First-principles data

SCAN gives tetragonal V2MnAl [P42/mmc] a density of states within about 0.4 eV of the Fermi energy of 0.758 states/eV per atom.
MACE-MPA-0 (machine-learned potential) gives triclinic Co2V2Se3S3 [P-1] ((2,2) superlattice) a G_Hill of 39.56 GPa, an E_Hill of 99.23 GPa, a νH of 0.254, a polycrystalline longitudinal sound velocity of 4.671 km/s, a transverse wave speed cT in a polycrystalline solid of 2.682 km/s and a θD^el of 347.0 K.